Calculated properties

[LAK on r2SCAN geometries] amorphous Ga-Zn oxide (Ga:Zn = 1:5), Zn atom (bonded to 4 O; 3.42 Å from the defect) at an O vacancy (charge +2; the missing O was bonded to 2 Ga and 1 Zn; nearest metals Ga at 2.1 Å, Zn at 2.6 Å, Zn at 3.0 Å, Ga at 3.3 Å and Zn at 3.4 Å) (remark: such values missed their lab check; a learned potential made the glass; the sign means little, as η is near 1): ⁶⁷Zn quadrupole coupling C_Q (eQV_zz/h) = -10.3 MHz
[PBEsol on rescaled r2SCAN geometries] Ru in P63/mmc, No. 194, Cl-F pair (both atoms off-center substitutionals on Ru sites), 96-site supercell, 2.42 Å apart, on lattice sites 2.65 Å apart, sharing no host neighbours, Cl beside 4 Ru, F beside 2 Ru (remark: the same calculation in r2SCAN missed its lab check on indium's pairs in Cu and Ag; may include binding to the vacancies beside the guests): binding energy (positive for attraction) = 1.389 eV
[r2SCAN+rVV10//rev-vdW-DF2] reaction iPr-dad* → 2 CH3CH(CH3)NCH* on Al-terminated NiAl(100), iPr-dad: 1,4-diisopropyl-1,4-diazabutadiene (remark: the same calculation in rev-vdW-DF2 missed its lab check): energy barrier for the surface reaction from the adsorbed initial state = 0.87 eV, apparent activation energy relative to the gas-phase reactant = -3.60 eV
[r2SCAN molecular dynamics] reconstructed β-Si3N4(0001) surface, free of adsorbates, one impact of a neutral 5 eV Cl atom, incident along the normal, aimed at a point 0.1 Å from the highest Si atom, on a line that passes 0.10 Å from Si 0.6 Å below the top and 1.66 Å from N at the top, slab at 0 K, depths below the host's highest atom, negative above it (remark: one trajectory, not a mean): depth coordinate of the projectile at time 119 fs = -1.60 Å, depth coordinate of the projectile at time 161.2 fs = -2.03 Å, depth coordinate of the projectile at time 203.3 fs = -1.84 Å, depth coordinate of the projectile at time 245.4 fs = -1.73 Å
[HISS + one-dimensional multiphonon theory with HSE06 coupling] monoclinic ZrO2, point defect Bi_Zr, net spin 0 μB at charge +1 and 1 μB at charge 0 (remark: one charge is never the lowest (negative U); from an extrapolated curve; other routes probably dominate; such values missed their lab check badly, and real capture can be far faster): direct multiphonon electron capture cross-section at 300 K, charge state +1 = 7.3e-21 cm²
[PBEsol on HSE06 geometries] α-quartz SiO2 in P3221, No. 154, Ge_Si–Zr_Si complex, charge -1, spin 1/2, about C1 symmetry, nucleus: Zr with 5 O at 1.92 to 2.57 Å, part of the defect, 3.15 Å from the atom with the most spin (remark: a lower, rearranged state exists): C_Q(⁹¹Zr) = 70.3 MHz, site spin magnetisation (Voronoi-cell integration) = 0.005 electrons
[optB88-vdW//rev-vdW-DF2] the reaction Ir(cod)* + O* → Ir(cyclo[CH2CH2CHCHCH2CHCHCH])* + OH* on Ir(100), cod: 1,5-cyclooctadiene (remark: the same calculation in rev-vdW-DF2 missed its lab check): barrier height from the separately adsorbed reactants = 1.12 eV
[r2SCAN+rVV10] pristine W(110), surface W atom (bonded to H and 10 W, and to C of the adsorbate; level with the adsorbate-free surface's top heavy atom) beside intact adsorbed benzotriazole, coverage 0.88 per nm²: internuclear distance of the tungsten-hydrogen bond = 2.22 Å, length of the shortest tungsten–tungsten bond = 2.66 Å, length of the longest tungsten–tungsten bond = 3.17 Å, bond length between surface W and adsorbate C = 2.37 Å
[DD-r2SCAN] zinc-blende GaAs in F-43m, interstitial Fe, net spin 4 μB at charge +2 and 3 μB at charge +1, in a metastable form at charge +1 (remark: such values missed their lab check): spectral width of the emission at T = 0 K (e⁻ capture, initial q = +2) = 0.12 eV, 0 K emission peak width (FWHM) for capture of a VBM hole by the +1 charge state = 0.12 eV
[optB86b-vdW] a parallel bilayer of MgI2 in AbC BcA stacking, sites lettered from the bottom, anions in capitals (remark: not checked against measurements; sensitive to the choice of valence shells): E − E(AbC AbC) = 3.45 meV per unit cell, d_int (distance between the layers' facing atomic planes) = 3.527 Å
[LAK on r2SCAN geometries] Si3Ge (P-4m2) with Te on 0.521% of the Si sites (1.9×10²⁰ cm⁻³), ordered alloy, periodic array of neutral dopants, site beside 2 Si and 2 Ge, at the undoped r2SCAN lattice, site symmetry mm2, no spin-orbit coupling (remark: not checked against measurements; another form is close in energy, and other methods may prefer it; the sampled k-points may miss some valleys): Fermi level position above the CBM (pristine host, same electron density, compensating jellium) = 0.200 eV
[r²SCAN] an extra Mo atom in amorphous CaMgSi2O6, charge +1, mean over cells' lowest sites (remark: this method missed its lab check; a learned potential made the glass): shortest interatomic distance from Mo = 2.01 Å
[HSE06] wurtzite GaN in P63mc, Ca on Ga's site next to P on N's site, in its lowest form at each charge (remark: the pair may not be bound; not checked against measurements): (0/−1) defect level above the top of the valence band = 1.10 eV, pressure coefficient of the (0/-1) transition level relative to the valence band maximum = 0 meV/GPa, d[E_C − ε(0/-1)]/dP = 38 meV/GPa
[binary-encounter-Bethe (BEB) theory on G0W0 levels//ωB97X-D3(BJ)] gaseous WO2F2, name: difluorodioxotungsten (remark: not checked against measurements): maximum total EI cross section = 9.15 Å², electron energy at the ionization cross section maximum = 105 eV
[RPBE//r2SCAN+rVV10] hydroxylated α-Al2O3(1-102), with 4.1 terminal OH and 4.1 bridging OH per nm², after replacing 5.8 OH per nm² by F, removal of one surface atom as AlF3(g), 1.22 nm² cell (remark: not checked against measurements; a rebuilt layer, which a real surface needn't reach; an upper bound; the starting surface has a lower form): ΔE_rem (minimum over sites found, any ligands supplied by the surface) = 3.72 eV
[HISS] an O vacancy with added NH near the interface of amorphous HfO2 on amorphous SiO2, 0.3 Å into the amorphous HfO2 from interface 1 (remark: one site in one model; a lower structure may be missing; not checked against measurements): NH binding energy (positive = bound) vs. the free radical, charge state +2 before and after = 1.86 eV, energy released on binding a free NH radical with the Fermi level at the top of the amorphous HfO2 valence band = 1.86 eV, NH binding energy E_b (vs. free radical, positive = bound, E_F at a-HfO2 midgap) = 5.10 eV
[ωB97M-V/C-PCM//B3LYP-D4] oxidation of the Ge–Si bond in Ge(SiH3)3-SiH3 (a cluster model of SiGe) by aqueous H2O2 in the presence of F⁻, 3 further explicit waters, etchant at 1 mol/L, its parts already together, an alternative to the lowest path found, multistep oxidation (remark: this method missed its lab check; rough, as a constrained structure stands in for a saddle; ωB97M-V's barriers for Ge and SiGe are far above those from measured etch rates): ΔG‡(25 °C, largest rise from reactants or any earlier minimum) = 89.8 kJ/mol
[transition-state theory on r2SCAN+rVV10] otherwise H-terminated diamond (111) surface, reaction H(g) + F* → HF(g) (abstraction by a radical) at a surface C atom, a neighbouring C bears H, 0.88 nm² cell (remark: this method missed its lab check on barriers): log10 r (r in s⁻¹ per free site), from the gas phase at 1 Torr and 700 °C = 2.6, log10 r (r in s⁻¹ per free site), from the gas phase at 1 Torr and 900 °C = 3.2, log10 r (r in s⁻¹ per free site), from the gas phase at 1 Torr and 1100 °C = 3.6
[HISS] bixbyite In2O3 in Ia-3, No. 206, Mo_In–V_In complex, on the In site with 6 O neighbours at a mean 2.18 Å and the In site with 6 O neighbours at a mean 2.19 Å, net spin 1 μB at charge +1 and 0 μB at charge 0 (remark: one charge is never the lowest (negative U)): ΔQ (+1/0) = 3.10 amu^½ Å, maximum atomic displacement between charge states +1 and 0 = 0.18 Å
[PBEsol on HSE06 geometries] 4H-SiC, point defect Pt_Si, 4H polytype, charge +1, spin 1/2, on the hexagonal site of Si, about Cs symmetry, nucleus: Pt with 4 C at 2.01 to 2.07 Å, part of the defect and with the most spin (remark: transition-metal guests' couplings missed their lab check; the orbital term is left out, and may be large): anisotropic ¹⁹⁵Pt hyperfine coupling constant b (A∥ = a + 2b) = 279 MHz
[PBEsol on HSE06 geometries] rutile GeO2, point defect Co_Ge, charge 0, spin 1/2, about D2h symmetry, nucleus: Co with 6 O at 1.87 Å, part of the defect and with the most spin (remark: transition-metal guests' couplings missed their lab check; the orbital term is left out, and may be large): A_iso(⁵⁹Co) = -104 MHz, anisotropic ⁵⁹Co hyperfine parameter b (A∥ = a + 2b) = -132 MHz
[CCSD(T)//ωB97X-D3(BJ)] gas-phase dissociation BMe2(tBu) → BMe2 + tBu (remark: not checked against measurements): ΔE_diss(0 K) = 4.04 eV
[r2SCAN+rVV10 on rev-vdW-DF2 geometries] pristine Ag(111), ordered monolayer of the phosphonic acid C6H7O3P (R-PO(OH)2 → RPO3H* + ½ H2, R = phenyl), 4.63 molecules per nm², 2 per cell (remark: this kind of calculation missed its lab check; such changes were mostly too negative): WF shift vs. uncoated substrate = -0.74 eV
[HSE06] Se_S in a penta-PdS2 single layer without substrate: stable charge state at midgap Fermi level = 0.00 e, single stable charge state = 0.00 e